Computed values

Ge₂NiYZn in I-4m2 / PBEsol+DMFT / largest screened d-shell local moment in the paramagnetic phase: 0.037 μ_B / largest unscreened (instantaneous) d-shell local moment: 0.956 μ_B / QP mass enhancement: 1.105
Fe₂MnNi in I4/mmm / PBEsol+DMFT / largest screened d-shell local moment in the paramagnetic phase: 1.595 μ_B / largest unscreened (instantaneous) d-shell local moment: 2.553 μ_B / QP mass enhancement: 2.949
FeNiPt₂ in P4/mmm, (001)-plane biaxial strain: +1%, cell clamped out of plane / PBEsol+DMFT / largest screened d-shell local moment in the paramagnetic phase: 2.855 μ_B / largest unscreened (instantaneous) d-shell local moment: 3.010 μ_B
marcasite-type N₂Ru, P = 9 GPa / PBEsol+DMFT / largest screened d-shell local moment in the paramagnetic phase: 0.109 μ_B / largest unscreened (instantaneous) d-shell local moment: 1.462 μ_B / QP mass enhancement: 1.165
AgCoNbNi₃ in R3m / PBEsol+DMFT / largest screened d-shell local moment in the paramagnetic phase: 0.302 μ_B / largest unscreened (instantaneous) d-shell local moment: 1.766 μ_B / QP mass enhancement: 1.544
CoF₆Pt in R-3, +1.6% (10-10) biaxial strain / PBEsol+DMFT / largest screened d-shell local moment in the paramagnetic phase: 2.926 μ_B / largest unscreened (instantaneous) d-shell local moment: 2.942 μ_B
Hf₂InNb in P4/mmm / PBEsol+DMFT / largest screened d-shell local moment in the paramagnetic phase: 0.152 μ_B / largest unscreened (instantaneous) d-shell local moment: 1.722 μ_B / QP mass enhancement: 1.056
Ta4Ti3 in P6/mmm / PBEsol+DMFT / largest screened d-shell local moment in the paramagnetic phase: 0.229 μ_B / largest unscreened (instantaneous) d-shell local moment: 1.634 μ_B / QP mass enhancement: 1.109
Al₄IrRh₂ in Cmmm / PBEsol+DMFT / largest screened d-shell local moment in the paramagnetic phase: 0.038 μ_B / largest unscreened (instantaneous) d-shell local moment: 1.114 μ_B / QP mass enhancement: 1.035
TiTa3Si2 in Fmm2 / PBEsol+DMFT / largest screened d-shell local moment in the paramagnetic phase: 0.081 μ_B / largest unscreened (instantaneous) d-shell local moment: 1.609 μ_B / QP mass enhancement: 1.043
F₆MnSn in Fm-3m / PBEsol+DMFT (remark: not the ground state) / largest screened d-shell local moment in the paramagnetic phase: 4.915 μ_B / largest unscreened (instantaneous) d-shell local moment: 4.924 μ_B
BaGa₂GeMn in P4/mmm, -1.2% (100) biaxial strain / PBEsol+DMFT / largest screened d-shell local moment in the paramagnetic phase: 0.318 μ_B / largest unscreened (instantaneous) d-shell local moment: 1.970 μ_B / QP mass enhancement: 1.249